formula	space group	functional	result
Ag2Co3(P2O7)2	P-1	r2SCAN+U	electron m* at 8° relative to [110] 0.57 mₑ; electron m* at 20° relative to [1−10] 0.62 mₑ; m_e* (⊥ ab) 7.1 mₑ
SrRh2Ga3	Cmcm	r²SCAN	real part of the dielectric function at 633 nm -6.3; ε_2 at 633 nm 12
CdReO4I	C2/m	r²SCAN	electron DOS effective mass 6.3 mₑ; effective conduction band density of states (300 K) 3.9e+20 cm⁻³; energy difference between the first and second conduction bands 0.01 eV; hole mass 2.9 mₑ; hole density-of-states effective mass 4.8 mₑ; effective density of states for holes at T = 300 K 2.6e+20 cm⁻³
LaRhIn4	Pmma	r²SCAN	nearest-neighbour Rh–In distance 2.60 Å; nearest-neighbour La–Rh distance 3.07 Å
CaCuZnAl	R3m	r²SCAN	Ca 3d projected DOS at the Fermi level (states/eV per Ca atom) 0.48; Cu 3d projected DOS at the Fermi level (states/eV per Cu atom) 0.067; Zn 3d projected DOS at the Fermi level (states/eV per Zn atom) 0.009; Al 3p projected DOS at the Fermi level (states/eV per Al atom) 0.39
Hf3Si	Pm-3m	r²SCAN	450 nm reflectance 51 %; 550 nm reflectance 63 %; 633 nm reflectance 60 %; 650 nm reflectance 60 %
La2AlGe3	Imm2	r²SCAN	4s-projected electron count per Ge site in the occupied bands 1.3; centre of gravity of the occupied Ge 4s states with respect to the Fermi energy -9.15 eV; 4p-projected electron count per Ge site in the occupied bands 2.8; centre of gravity of the occupied Ge 4p states with respect to the Fermi energy -3.35 eV
BiAlRhO6	P-31c	r²SCAN	rhodium site moment 0.45 μ_B; oxygen site moment 0.07 μ_B